DFT results

crystal	symmetry	system	functional	remark	result
InGaB2P2Sb2	P3m1	2 + 2 superlattice	LDA	-	ΔH_f 0.07 eV per atom
GeBiSbTe4	-	ultrathin sheet	rev-vdW-DF2	doubtful	E_vac − E_CBM 5.01 eV
GeSb2S4	-	ultrathin sheet, two layers, parallel, S over Sb	rev-vdW-DF2	-	density of states within about 0.2 eV of the Fermi energy 0.117 states/eV per atom; binding energy per unit area between the two layers 0.296 J/m²
Cd2Hg2Zn2Se3S3	Pc	2 + 2 superlattice	PET-OMat-S (machine-learned potential)	-	compression modulus 50 GPa
HfZrSeTe3	P3m1	1 + 1 superlattice	LDA	doubtful: it includes the strain energy of another functional's geometry	ΔH_f -0.97 eV per atom
SnSSe	-	ultrathin sheet, two layers, parallel, Se over Se	PBE+D3(BJ)	doubtful	E_vac − E_CBM 5.55 eV
CdZnSSe	R3m	-	PBE	-	D_calc 4.867 g/cm³; mean nearest-neighbor separation 2.481 angstrom; length of lattice vector a 4.089 angstrom; lattice constant c 20.42 angstrom; mean bond length at the Zn site for 4-fold coordination 2.458 angstrom
ordered AlSb0.5As0.5	P-4m2	1 + 1 superlattice	GW (G0W0 from PBE)	-	calculated band gap 1.14 eV